At the r2SCAN+rVV10 level, Pb18Ti5WO36 in Cm shows a mass density of 8.36 g cm⁻³, a decomposition energy ΔE_d (compound minus competing phases) of 128 meV atom⁻¹ and an energy of cohesion of 4.92 eV atom⁻¹.

According to r2SCAN, La2Co7 in R-3m has a mass density of 8.25 g cm⁻³, a decomposition energy ΔE_d (compound minus competing phases) of 91 meV atom⁻¹, an energy of cohesion of 4.49 eV atom⁻¹ and a total density of states (TDOS) at E_F of 0.90 per eV per atom.

At the r2SCAN level, Al28SiC20 in R-3 shows a mass density of 2.94 g cm⁻³ and an energy of cohesion of 5.44 eV atom⁻¹.

According to r2SCAN+rVV10, Mo3Ga3Si2As in C2 has a mass density of 8.05 g cm⁻³, a decomposition energy ΔE_d (compound minus competing phases) of 94 meV atom⁻¹, an energy of cohesion of 4.69 eV atom⁻¹ and a total density of states (TDOS) at E_F of 0.48 per eV per atom.

According to r2SCAN, Cu2MgGeO4 in Pc has a mass density of 5.06 g cm⁻³, a decomposition energy ΔE_d (compound minus competing phases) of 177 meV atom⁻¹ and an energy of cohesion of 4.58 eV atom⁻¹.

According to r2SCAN, NaFe10Co12Bi2 in Pmma has a mass density of 8.22 g cm⁻³, a decomposition energy ΔE_d (compound minus competing phases) of 47 meV atom⁻¹, an energy of cohesion of 4.52 eV atom⁻¹ and a total density of states (TDOS) at E_F of 0.30 per eV per atom.

At the r2SCAN level, Co3Cu5C in P-3m1 (no spin) shows a mass density of 9.00 g cm⁻³, an energy of cohesion of 4.31 eV atom⁻¹ and a total density of states (TDOS) at E_F of 1.122 per eV per atom.

At the r2SCAN level, Sr5Co2N4 in P4/ncc shows a mass density of 4.39 g cm⁻³, a decomposition energy ΔE_d (compound minus competing phases) of -13 meV atom⁻¹ and an energy of cohesion of 4.10 eV atom⁻¹.

At the r2SCAN+rVV10 level, CsLi2Bi in R-3m shows a mass density of 4.41 g cm⁻³, a decomposition energy ΔE_d (compound minus competing phases) of 6 meV atom⁻¹ and an energy of cohesion of 2.25 eV atom⁻¹.

At the r2SCAN+U level, CrAsO3 in Pnma shows a mass density of 5.50 g cm⁻³ and a decomposition energy ΔE_d (compound minus competing phases) of 149 meV atom⁻¹.

According to r2SCAN, MnGaN2 in I-42d has a mass density of 5.53 g cm⁻³, a decomposition energy ΔE_d (compound minus competing phases) of 192 meV atom⁻¹, an energy of cohesion of 4.34 eV atom⁻¹ and a total density of states (TDOS) at E_F of 0.14 per eV per atom.

According to r2SCAN, Cs2Mo3O10 in C2/c has a mass density of 4.05 g cm⁻³, a decomposition energy ΔE_d (compound minus competing phases) of -8 meV atom⁻¹ and an energy of cohesion of 5.33 eV atom⁻¹.